Calculated properties

Tl2MnCl4 in I4/mmm
functional: r2SCAN+rVV10
ρ: 5.24 g/cm^3
E_hull (compound itself excluded from the hull): 16 meV atom⁻¹
cohesive energy: 3.34 eV atom⁻¹

triclinic Ag16Zn8HfSi7O32 in P1, triclinic
functional: r2SCANh
ρ: 6.18 g/cm^3
E_hull (compound itself excluded from the hull): 34 meV atom⁻¹

monoclinic CaGa(HAsO4)(AsO4)·2H2O in P2_1, monoclinic
functional: r2SCAN+rVV10
ρ: 3.21 g/cm^3
E_hull (compound itself excluded from the hull): 44 meV atom⁻¹
cohesive energy: 4.33 eV atom⁻¹

tetragonal AgInTe2 in I-42d, tetragonal
functional: r2SCAN+rVV10
ρ: 5.93 g/cm^3
cohesive energy: 3.03 eV atom⁻¹
experiment: density = 6.12 g/cm³ (chalcopyrite, X-ray), cohesive energy = 2.68 eV per atom (heat of atomization)

B2 TiRu
functional: r²SCAN
ρ: 8.58 g/cm^3
E_hull (compound itself excluded from the hull): -266 meV atom⁻¹
cohesive energy: 6.33 eV atom⁻¹
N(E_F): 0.23 per eV per atom

orthorhombic Cu2GeTeS2 in Imm2, orthorhombic
functional: r2SCAN+rVV10
ρ: 5.27 g/cm^3
E_hull (compound itself excluded from the hull): 25 meV atom⁻¹
cohesive energy: 3.79 eV atom⁻¹

tetragonal Mn6AlGe in P4/mmm, tetragonal
functional: r2SCAN+rVV10
ρ: 6.89 g/cm^3
E_hull (compound itself excluded from the hull): -18 meV atom⁻¹
cohesive energy: 3.77 eV atom⁻¹
N(E_F): 0.47 per eV per atom

Y5Rh2Te2 in Cmce
functional: r²SCAN
ρ: 6.39 g/cm^3
E_hull (compound itself excluded from the hull): 18 meV atom⁻¹
cohesive energy: 5.12 eV atom⁻¹
N(E_F): 0.48 per eV per atom

tetragonal Hf5Zn3 in P4/mmm, tetragonal
functional: r2SCAN+rVV10
ρ: 12.00 g/cm^3
E_hull (compound itself excluded from the hull): 2 meV atom⁻¹
cohesive energy: 5.02 eV atom⁻¹
N(E_F): 0.57 per eV per atom

orthorhombic WRu3In2 in Cmmm, orthorhombic
functional: r²SCAN
ρ: 12.49 g/cm^3
E_hull (compound itself excluded from the hull): 103 meV atom⁻¹
cohesive energy: 5.31 eV atom⁻¹
N(E_F): 0.16 per eV per atom

BaPt5Si2 in Immm
functional: r²SCAN
ρ: 13.66 g/cm^3
E_hull (compound itself excluded from the hull): 47 meV atom⁻¹
cohesive energy: 5.79 eV atom⁻¹
N(E_F): 0.37 per eV per atom

Magnéli phase V5O9
functional: r2SCAN+rVV10
ρ: 4.78 g/cm^3
E_hull (compound itself excluded from the hull): -1 meV atom⁻¹
cohesive energy: 6.31 eV atom⁻¹